First-principles data

compound; space group; method; result
Cs3TlZn2Br8 (cesium thallium zinc bromide); P-3m1; r2SCAN+rVV10; CBM effective mass 0.46 m_e
Rb4KHg3F12 (rubidium potassium mercury fluoride); Im-3m; HSE06 hybrid DFT; calculated VBM–CBM gap 0.00 eV
ZnTiO3 (zinc titanium oxide); Cmc21; r2SCAN meta-GGA; B0 167 GPa
TiBiSb; Ima2; r2SCAN meta-GGA; "titanium 3d occupation number per atom 3.0; centroid of the occupied Ti 3d PDOS (EF = 0) -1.65 eV; bismuth 6s occupation number per atom 1.8; centroid of the occupied Bi 6s PDOS (EF = 0) -11.35 eV; bismuth 6p occupation number per atom 3.3; centroid of the occupied Bi 6p PDOS (EF = 0) -3.27 eV"
La3Ti2N6 (lanthanum titanium nitride); I4/mmm; r2SCAN meta-GGA; B0 163 GPa
Y4PdS2; Cmcm; r2SCAN meta-GGA; volume per atom 23.9 Å3/atom
Ag2Ta3TeS6; Amm2; r2SCAN meta-GGA; "unscreened intraband plasma energy 2.17 eV; minimum Drude plasma frequency over polarization directions 1.79 eV; lowest bulk plasmon energy 0.81 eV; transparency window width above the plasmon energy 0.51 eV; percentage of solar radiation absorbed by an opaque slab 64 %; visible light transmittance of a 10 nm film 45 %"
La-Fe-Al compound LaFe9Al4; I4/mcm; r2SCAN meta-GGA; total magnetic moment per atom 1.47 μ_B/atom
Hf-Ni-Ir compound Hf4Ni3Ir; Pm; r2SCAN meta-GGA; "DOS(EF) (with SOC) 0.64 per eV per atom; SOC-corrected cohesive energy 6.16 eV per atom"
C12H21BrO3; P-1; r2SCAN+rVV10; "bromine 4p occupation number per atom 5.2; normalized first moment of the occupied Br 4p projected density of states about the VBM -1.02 eV"
MgSc2S4 (magnesium scandium sulfide); Pnma; r2SCAN meta-GGA; "E above hull 65 meV per atom; crystal binding energy relative to isolated atoms 5.08 eV per atom; theoretical density 2.70 g/cc"
RbTaV2O8 (rubidium tantalum vanadium oxide); Pnma; r2SCAN shifted to the HSE06 gap; "long-wavelength refractive index 1.99; optical dielectric constant 3.95; n at 589 nm 2.05; long-wavelength birefringence 0.028; refractive-index anisotropy at 589 nm 0.025; Abbe no. 21"